First-principles data

Crystal  Case  Theory  Remark  Result
bare Mo(110)  reaction C6H17N2Si* → CH2* + C5H15N2Si* at a full inhibitor layer of bis(dimethylamino)dimethylsilane (bound by SiMe2(NMe2)2 → SiC6H17N2* + ½ H2; 2.0 per nm²), 1.54 nm² cell  rev-vdW-DF2//r²SCAN+rVV10  r2SCAN+rVV10 missed its lab check on layers' densities and losses  E_a 0.20 eV
Ta(110) (clean surface)  reaction Ru(tmm)(CO)3 → C7H5O3Ru* + H* (by C-H scission; Ru(tmm)(CO)3 = tricarbonyl(trimethylenemethane)ruthenium), 1.23 nm² supercell, gas pressure 10 Pa  transition-state theory on r²SCAN+rVV10  this method missed its lab check on sticking probabilities; the adsorbed molecule has a nearly broken bond  log10 of the net rate per site in s⁻¹ at 150 °C, ignoring competing reactions 4.2; log10 of the net rate per site in s⁻¹ at 250 °C, ignoring competing reactions 4.2; log10 of the net rate per site in s⁻¹ at 350 °C, ignoring competing reactions 4.1; log10 of the net rate per site in s⁻¹ at 450 °C, ignoring competing reactions 4.1
bare Ir(111)  reaction MoO2Cl2 → MoO2Cl* + Cl* at a full inhibitor layer of aniline (bound by aniline → aniline*; 1.3 per nm²), less one molecule per cell,, 1.59 nm² cell, gas at 10 Pa  transition-state theory on rev-vdW-DF2//r²SCAN+rVV10  not checked against measurements; an unconfirmed saddle; with estimated vibrations  Arrhenius activation energy of the surface reaction starting from the adsorbed state at 400 °C 0.54 eV; log10 of the rate constant from the adsorbed state in s⁻¹ at 400 °C 9.2; log10 of the reverse rate constant in s⁻¹ at 400 °C 7.5; log10(r_fwd / s⁻¹) per site at 400 °C, reverse reaction neglected 4.2
W(110) (clean surface)  reaction MoF6 → MoF5* + F* at a full inhibitor layer of butanal (bound by butanal → C4H7O* + ½ H2; 4.0 per nm²), less one molecule per cell,, lateral cell area: 1.48 nm²  r²SCAN+rVV10  not checked against measurements  ΔE‡ relative to the separated reactants -3.47 eV; reaction barrier from the adsorbed state 0.01 eV; ΔE_TS, inhibited minus uninhibited surface, each at its best site -0.23 eV; ΔE_rxn (separated reactants → adsorbed products) -3.58 eV
Ru(0001) (clean surface)  reaction [C5H6O2]H* + Ru(acac)2(CO)2 → [C5H6O2]Ru(acac)(CO)2* + Hacac (Ru(acac)2(CO)2 = bis(acetylacetonato)dicarbonylruthenium) at a full inhibitor layer of acetylacetone (enol) (bound by Hacac → C5H7O2* + ½ H2; 2.5 per nm²), 1.57 nm² supercell, gas pressure 10 Pa  transition-state theory on rev-vdW-DF2//r²SCAN+rVV10  not checked against measurements; an unconfirmed saddle; with estimated vibrations  Arrhenius activation energy of the surface reaction starting from the adsorbed state at 250 °C 2.34 eV; log10 of the rate constant from the adsorbed state in s⁻¹ at 250 °C -9.5; log10 of the reverse rate constant in s⁻¹ at 250 °C 6.3; log10 of the reactive sticking coefficient at 250 °C -22.6
clean TiN(100) surface  reaction Mo(CO)6 → Mo(CO)5* + CO* at a full inhibitor layer of trimethoxy(propyl)silane (bound by Si(nPr)(OMe)3 → SiC5H13O2* + CH3O*; 1.7 per nm²), lateral cell area: 1.78 nm²  r²SCAN+rVV10  not checked against measurements  ΔE_rxn (separated reactants → adsorbed products) -0.65 eV
a-HfO2 (6.7 OH/nm²)  reaction O-H* + HfCp(NMe2)3 → O-Hf(C5H5)(NMe2)2* + HNMe2 (HfCp(NMe2)3 = (cyclopentadienyl)tris(dimethylamido)hafnium) at a full inhibitor layer of 1-hexyne (bound by BuCCH + OH* → C6H9* + H2O; 5.0 per nm²), less one molecule per cell,, lateral cell area: 1.19 nm²  HSE06-D3(BJ)//r²SCAN+rVV10  not checked against measurements; from a constrained structure, not a true saddle; one patch of a glass that a learned potential made  ΔE‡ relative to the separated reactants 2.86 eV; reaction barrier from the adsorbed state 3.69 eV; ΔE_TS, inhibited minus uninhibited surface, each at its best site 4.61 eV
bare CoSi2(111) slab with a Si-Co-Si top trilayer  Mo(CO)6 adsorbed, lateral cell area: 1.10 nm²  transition-state theory on r²SCAN+rVV10  not checked against measurements; a lower, reacted state exists; includes a rearrangement of the surface; the adsorbed molecule has a nearly broken bond  Arrhenius parameter E_a of molecular desorption at 250 °C 0.95 eV; log10(A_des / s⁻¹) for molecular desorption at 250 °C 20.6; log10 of the rate coefficient for molecular desorption in s⁻¹ at 150 °C 9.2; log10 of the rate coefficient for molecular desorption in s⁻¹ at 250 °C 11.4; log10 of the rate coefficient for molecular desorption in s⁻¹ at 350 °C 12.9
Cu(111) (clean surface)  reaction SiH2(NEt2)2 → SiH(NEt2)2* + H* (SiH2(NEt2)2 = bis(diethylamino)silane) at a full inhibitor layer of butanethiol (bound by BuSH → C4H9S* + ½ H2; 6.1 per nm²), 1.48 nm² supercell, gas pressure 10 Pa  transition-state theory on optB88-vdW//r²SCAN+rVV10  not checked against measurements; a surface atom is drawn up, over an unknown barrier; from a constrained structure, not a true saddle; its electronic state is in doubt; the final products' energy is unknown; with estimated vibrations  log10 of the net rate per site in s⁻¹ at 150 °C, ignoring competing reactions -35.4; log10 of the net rate per site in s⁻¹ at 250 °C, ignoring competing reactions -29.1; log10 of the net rate per site in s⁻¹ at 350 °C, ignoring competing reactions -24.9
Pt(111) (clean surface)  tricarbonyl(trimethylenemethane)ruthenium adsorbed on a full inhibitor layer of acetic acid (bound by AcOH → C2H3O2* + ½ H2; 7.2 per nm²), 1.67 nm² supercell, gas pressure 10 Pa  transition-state theory on r²SCAN+rVV10  not checked against measurements; with estimated vibrations  log10 of the equilibrium fractional coverage of the molecular (non-dissociated) precursor state at 250 °C, ignoring its reactions -10.9
OH-covered wurtzite CoO(0001) (5.7 bridging OH/nm²) as a model for the native oxide on Co  bis(acetylacetonato)dicarbonylruthenium adsorbed, lateral cell area: 1.40 nm²  r²SCAN+rVV10  a lower, reacted state exists  change in the cell's dipole moment on adsorption (positive if its positive end points outward) 0.36 e Å; ZPVE contribution to the adsorption energy 0.01 eV; harmonic ΔS of adsorption at 250 °C and 1 bar -210 J/(mol K)
Cu2O(100) with 5.6 bridging OH per nm² (a model of copper's native oxide), carrying the product of O-H* + Ru(dmpd)2 → O-Ru(dmpd)* + Hdmpd  reaction Ru(dmpd)* + H2 → RuH* + Hdmpd, lateral cell area: 1.43 nm²  HSE06-D3(BJ)//r²SCAN+rVV10  not checked against measurements; the precursor's own reaction is doubtful; the reference surface relaxed to a lower form  ΔE_rxn (separated reactants → adsorbed products) -0.17 eV; E(separated products) − E(separated reactants) 2.27 eV; energy of the separated products relative to the separated reactants, with surface annealing 2.14 eV; ΔE_des (gaseous product) 2.43 eV
disordered RuO2 on Ru(0001) with an OH density of 3.8 nm⁻² (ruthenium native-oxide model)  reaction O-H* + Mo(NtBu)2(NMe2)2 → O-Mo(NtBu)2(NMe2)* + HNMe2 (Mo(NtBu)2(NMe2)2 = bis(tert-butylimido)bis(dimethylamido)molybdenum), 1.57 nm² supercell, gas pressure 10 Pa  transition-state theory on rev-vdW-DF2//r²SCAN+rVV10  this method missed its lab check on sticking probabilities; a lower path may exist; its electronic state is in doubt; one patch of a glass that a learned potential made  log10 of the reverse rate constant in s⁻¹ at 250 °C 10.5; log10 of the reactive sticking coefficient at 250 °C 0.0
a-SiO2 (4.1 OH/nm²)  H2O adsorbed on a full inhibitor layer of butanoic acid (bound by nPrCOOH + OH* → C4H7O2* + H2O; 3.4 per nm²), lateral cell area: 1.45 nm²  r²SCAN+rVV10  one patch of a glass that a learned potential made; the slab has a lower form  closest approach of the molecule's O to any surface H atom 1.67 angstrom; closest approach of the molecule's H to any surface O atom 1.95 angstrom; adsorbate net charge from Bader analysis 0.02 e
amorphous MoO3 with an OH density of 4.1 nm⁻², as a model of native Mo oxide  reaction [C6H5N]H* + Ru(EtCp)2 → [C6H5N]Ru(EtCp)* + EtCpH (Ru(EtCp)2 = bis(ethylcyclopentadienyl)ruthenium) at a full inhibitor layer of aniline (bound by aniline + OH* → C6H6N* + H2O; 2.7 per nm²), less one molecule per cell,, 1.46 nm² supercell, gas pressure 10 Pa  transition-state theory on rev-vdW-DF2//r²SCAN+rVV10  not checked against measurements; one patch of a glass that a learned potential made; with estimated vibrations  log10 of the rate constant from the adsorbed state in s⁻¹ at 250 °C -7.9
Si(100)-(2×1), with one H on each dimer atom, carrying the product of MoOCl4 → MoOCl3* + Cl* (opening one of the surface's Si-Si bonds)  reaction MoCl3(μ-O)* + H2 → MoHCl2(μ-O)* + HCl, 1.18 nm² cell  optB88-vdW//r²SCAN+rVV10  not checked against measurements; other bonds change too; the precursor's own reaction is doubtful  ΔE_rxn (separated reactants → adsorbed products) 0.63 eV; ΔE_des (gaseous product) 0.37 eV
bare cubic TaN(100), distorted  reaction MoO2Br2 → MoOBr2* + O*, 1.54 nm² cell, gas at 10 Pa  transition-state theory on rev-vdW-DF2//r²SCAN+rVV10  this method missed its lab check on sticking probabilities; a higher saddle may lie on the way; a structure isn't fully relaxed; its electronic state is in doubt; other bonds change too; the ideal slab's distortion is peculiar to this cell; the product can fall back, so it assumes a further step that takes 1 s; the product is barely a minimum; the saddle may be that of another motion; with estimated vibrations  log10 of the net rate per site in s⁻¹ at 150 °C, ignoring competing reactions -12.7; log10 of the net rate per site in s⁻¹ at 250 °C, ignoring competing reactions -10.2; log10 of the net rate per site in s⁻¹ at 350 °C, ignoring competing reactions -8.4; log10 of the net rate per site in s⁻¹ at 450 °C, ignoring competing reactions -7.2
clean (010) surface of orthorhombic NiSi (Pnma, b < a and b < c)  reaction [C4H9S]* + Hf(NMe2)4 → NMe2* + [C4H9S]Hf(NMe2)3 (Hf(NMe2)4 = tetrakis(dimethylamido)hafnium) at a full inhibitor layer of butanethiol (bound by BuSH → C4H9S* + H*; 4.4 per nm²), 1.13 nm² supercell, gas pressure 10 Pa  transition-state theory on r²SCAN+rVV10  not checked against measurements; crowded by its periodic images; from a constrained structure, not a true saddle; the slab has a lower form; with estimated vibrations  log10 A (s⁻¹), reaction from the adsorbed state, 250 °C 8.2; log10 of the rate constant from the adsorbed state in s⁻¹ at 250 °C -31.6
Co(0001) (clean surface)  reaction [C4H7O]* + Ru(EtCp)2 → EtCp* + [C4H7O]Ru(EtCp)* (Ru(EtCp)2 = bis(ethylcyclopentadienyl)ruthenium) at a full inhibitor layer of butanal (bound by butanal → C4H7O* + ½ H2; 6.1 per nm²), less one molecule per cell,, 1.47 nm² supercell, gas pressure 10 Pa  transition-state theory on rev-vdW-DF2//r²SCAN+rVV10  not checked against measurements; a structure isn't fully relaxed; from a constrained structure, not a true saddle; the reference layer relaxed to a lower form; with estimated vibrations  log10 of the rate constant from the adsorbed state in s⁻¹ at 250 °C -45.3
amorphous Si3N4 with 4.3 F and 4.3 NH per nm²  reaction N-H* + Hf(OtBu)4 → N-Hf(OtBu)3* + tBuOH (Hf(OtBu)4 = tetrakis(tert-butoxo)hafnium), 1.16 nm² cell, gas at 10 Pa  transition-state theory on ωB97M-V//r²SCAN+rVV10  r2SCAN+rVV10 missed its lab check on sticking probabilities; crowded by its periodic images; its edge-sharing tetrahedra may be unusually reactive; one patch of a glass that a learned potential made; the slab has a lower form  Arrhenius activation energy of the surface reaction starting from the adsorbed state at 250 °C 0.62 eV; log10 of the rate constant from the adsorbed state in s⁻¹ at 250 °C 5.3; log10 of the reverse rate constant in s⁻¹ at 250 °C 5.3; log10 of the reactive sticking coefficient at 250 °C -2.8
NH2/OH/NH-terminated amorphous Si2N2O (1.7, 3.4 and 3.4 groups/nm², respectively)  reaction N-H* + Ru(PhEt)(Et-chd) → N-Ru(Et-chd)(PhEt·H)* (Ru(PhEt)(Et-chd) = (1-ethyl-1,4-cyclohexadiene)(ethylbenzene)ruthenium), lateral cell area: 1.18 nm²  ωB97M-V//r²SCAN+rVV10  r2SCAN+rVV10 missed its lab check on barriers; a lower path may exist; crowded by its periodic images; its edge-sharing tetrahedra may be unusually reactive; one patch of a glass that a learned potential made; the slab has a lower form  reaction barrier from the adsorbed state 2.46 eV; ΔE‡ relative to the separated reactants 1.34 eV
amorphous Al2O3 with 7.2 OH per nm²  reaction O-H* + MoO2Cl2 → O-MoO2Cl* + HCl at a full inhibitor layer of (dimethylamino)dimethyl(3,3,3-trifluoropropyl)silane (bound by SiMe2(C2H4CF3)(NMe2) + H* → SiC5H10F3* + C2H7N; 1.8 per nm²), less one molecule per cell,, 1.11 nm² cell, gas at 10 Pa  transition-state theory on HSE06-D3(BJ)//r²SCAN+rVV10  not checked against measurements; one patch of a glass that a learned potential made; the slab has a lower form; with estimated vibrations  Arrhenius activation energy of the surface reaction starting from the adsorbed state at 400 °C 0.88 eV; log10 of the rate constant from the adsorbed state in s⁻¹ at 400 °C 6.6; log10 of the reverse rate constant in s⁻¹ at 400 °C 10.6; log10 of the reactive sticking coefficient at 400 °C -0.1
hydroxyl-covered hexagonal La2O3(0001) (OH coverage 10.0 nm⁻²)  reaction [C4H9S]* + HfCl4 → Cl* + [C4H9S]HfCl3 at a full inhibitor layer of butanethiol (bound by BuSH + OH* → C4H9S* + H2O; 5.8 per nm²), lateral cell area: 1.20 nm²  HSE06-D3(BJ)//r²SCAN+rVV10  not checked against measurements; a higher saddle may lie on the way; from a constrained structure, not a true saddle; other bonds change too; the slab has a lower form; the surface has many forms, and lower ones may exist  ΔE‡ relative to the separated reactants 1.71 eV; reaction barrier from the adsorbed state 2.13 eV
hydroxylated monoclinic ZrO2(-111) facet bearing 4.5 bridging OH groups per square nanometer  reaction O-H* + MoO2Cl2 → O-MoO2Cl* + HCl at a full inhibitor layer of butanethiol (bound by BuSH + OH* → C4H9S* + H2O; 3.0 per nm²), 1.33 nm² supercell, gas pressure 10 Pa  transition-state theory on optB88-vdW//r²SCAN+rVV10  not checked against measurements; from a constrained structure, not a true saddle; the products lie above the transition state; the separated products may be too high; with estimated vibrations  log10 of the net rate per site in s⁻¹ at 250 °C, ignoring competing reactions 1.7; log10 of the net rate per site in s⁻¹ at 400 °C, ignoring competing reactions 3.8; log10 of the net rate per site in s⁻¹ at 550 °C, ignoring competing reactions 3.3